otherwise hydrogen-terminated Si(001) 2x1 surface with rebonded SB-type steps, reaction SiCl4(g) → SiCl3* + Cl* (dissociative adsorption) at the two atoms of the upper terrace's last dimer (bare Si and bare Si), 4.73 nm² surface cell / RPBE//r2SCAN+rVV10 (remark: r2SCAN+rVV10 missed its lab check on barriers; a barrierless path may exist) / activation barrier (from the adsorbed state) 0.40 eV / transition-state energy (relative to the separated reactants) 0.64 eV / reverse barrier 2.29 eV / overall barrier (largest rise from any state to a later one) 0.64 eV
a shorted capacitor of wurtzite Al0.67Sc0.33N (0001) between TiN(001) electrodes, 8 cation planes thick, ordered alloy with zigzag chains of the rarer cation, rock-salt TiN strained to fit the film, abrupt single-domain model / r2SCAN+rVV10 (remark: not checked against measurements; the electrode is strained by up to 5.6%; a band edge is near the Fermi level in r2SCAN+rVV10, so carriers may spill into the film) / out-of-plane zero-field polarization of the structure in the film's middle (counted from the layered hexagonal structure) 98.8 μC/cm² / electric displacement field in the film's middle 95.7 μC/cm²
IrCl3 + Si2H6 → Ir(SiH3)Cl2 + SiH3Cl (silylation, gas phase) / transition-state theory with Eckart tunneling on r2SCAN-D4//ωB97X-D3(BJ) (remark: not checked against measurements; overstated, as the saddle lies below the reactants; strong spin-orbit coupling is left out) / log10 of the rate constant in cm³ molecule⁻¹ s⁻¹ (100 °C, high-pressure limit) -9.5 / log10 of the rate constant in cm³ molecule⁻¹ s⁻¹ (200 °C, high-pressure limit) -9.6 / log10 of the rate constant in cm³ molecule⁻¹ s⁻¹ (300 °C, high-pressure limit) -10.0 / log10 of the rate constant in cm³ molecule⁻¹ s⁻¹ (400 °C, high-pressure limit) -10.6
production of OH⁻ plus AsO(OH) by dissociative attachment of a free electron to vapor-phase AsO(OH)2 / r2SCAN-D4//ωB97X-D3(BJ) (remark: not checked against measurements) / thermochemical threshold energy at 0 K 0.06 eV